Simulation summary

| Crystal | Space group | Method | Result |
|---|---|---|---|
| hexagonal Zr2PN | P6_3/mmc | r²SCAN | plasma energy ħω_p 2.93 eV; RMS Fermi velocity 6.07 ×10⁵ m/s; ρλ 36.3 ×10⁻¹⁶ Ω m²; min. plasma freq. 2.56 eV; highest plasma frequency ωp in any direction 3.10 eV; figure of merit ρλ along the optimal transport axis 31.8 ×10⁻¹⁶ Ω m² |
| LaMnIrGe2 | I-4m2 | r²SCAN | ΔEf -0.78 eV per atom |
| triclinic Mn2TiV3(PO4)6 | P1 | r²SCAN+U | log-log slope of magnetic moment versus volume 0.13; inverse volume compressibility 140 GPa |
| cubic TiFeRhIn | F-43m | r²SCAN | avg. Bader charge (Ti) 1.38 e; avg. Bader charge (Fe) -0.24 e; avg. Bader charge (Rh) -1.29 e; avg. Bader charge (In) 0.15 e |
| orthorhombic Ti2Zn2In | Cmmm | r²SCAN | Ti-3d N(EF) per eV per Ti atom 0.83; Zn-3d N(EF) per eV per Zn atom 0.012; In-5s N(EF) per eV per In atom 0.007; In-5p N(EF) per eV per In atom 0.10 |
| tetragonal Ca2FePt3Si4 | P-4m2 | r²SCAN | magnetic moment 0.00 μ_B/atom |
| Cu3AsO4 | P-43m | HSE06 + spin-orbit coupling | conduction-band density-of-states effective mass 0.35 m_0; Nc at room temperature 5.2e+18 cm^-3; effective mass of a hole (m*h) 3.0 m_0; m*_DOS,h 6.0 m_0; 300 K effective density of valence-band states NV 3.7e+20 cm^-3 |
| BaRu3Ge6 | Cmcm | r²SCAN | density of states at the Fermi level 0.35 per eV per atom |